Calculated properties

[HISS+SOC] Sn₂Cd₂ZnTe₅ (R3m): theoretical electronic band gap = 0.86 eV
[HSE06] Pb3SSeTe (P3m1): theoretical electronic band gap = 0.82 eV
[BEEF-vdW] BiSAt (P2₁/m), ε_[100] = +4.5%, uniaxial: mean atomic volume = 41.4 Å³ per atom
[PET-MAD-S 1.6+D3(BJ) (machine-learned potential)] YClBr₂ (C2/m), +0.75% equibiaxial strain in (001): lowest zone-centre optic mode frequency (negative when imaginary) = 42.14 cm-1
[PBEsol] TaVN₂ (P6̄): second-order elastic constant C33 = 683.1 GPa, second-order elastic constant C44 = 184.4 GPa, isotropic Poisson ratio (VRH) = 0.261, longitudinal sound velocity vl (polycrystalline) = 7.309 km s⁻¹, aggregate shear-wave velocity VS = 4.159 km s⁻¹, Debye temperature derived from elastic moduli = 632.6 K
[HSE06] TiNbMoZn (P4mm), ε_[001] = -2%, uniaxial: electronic DOS in a window of about ±0.2 eV centered on the Fermi energy = 0.620 states/eV per atom, average Fermi velocity = 3.603 10⁵ m/s, strain energy = 3.213 meV/atom, σ_uniaxial (tensile > 0) = -3.506 GPa
[r2SCAN] Ga₃Al₂N₄P (R3m): formation energy = -0.79 eV atom⁻¹
[PBEsol] Ru3Mo3Al2 (R32): second-order elastic constant C33 = 353.6 GPa, second-order elastic constant C44 = 116.7 GPa, isotropic Poisson ratio (VRH) = 0.330, longitudinal sound velocity vl (polycrystalline) = 6.290 km s⁻¹, aggregate shear-wave velocity VS = 3.169 km s⁻¹, Debye temperature derived from elastic moduli = 435.7 K
[HSE06] TiAlTa₂C₄ (P2/m): electronic DOS in a window of about ±0.2 eV centered on the Fermi energy = 0.155 states/eV per atom
[PBEsol] MgPt₃In₂ (P3̄m1): lowest zone-centre optic mode frequency (negative when imaginary) = 45.41 cm-1
[r2SCAN] Mg2Ge2PAs3 (C2): lattice constant a = 12.42 Å, b-axis lattice constant = 5.932 Å, unit-cell edge length c = 5.891 Å, crystallographic density Dx = 3.893 g/cm^3, average nearest-neighbor distance = 2.428 Å, β (conventional cell) = 117.9 degrees
[r2SCAN] Li6PO5Br (F-43m): theoretical smallest valence-to-conduction band gap at the same k-point = 6.152 eV